DFT results

| crystal | case | theory | remark | E$_{rem}$, lowest value among the sites found, any ligands sourced from the surface [eV] |
|---|---|---|---|---|
| 18.6 H/nm² adsorbed on the initially bare 4H-SiC (11$\bar{2}$0) surface | removal of one surface atom as SiH4(g), lateral cell area of 1.07 nm² | RPBE//r²SCAN+rVV10 | not checked against measurements; a rebuilt layer, which a real surface needn't reach; an upper bound | 2.52 |
| O/H-Ge(111) (one H atop every surface Ge, 14.4 O per nm²) | removal of one surface atom as GeH(g), lateral cell area of 1.25 nm² | HSE06//r²SCAN+rVV10 | not checked against measurements; a rebuilt layer, which a real surface needn't reach; an upper bound | 4.37 |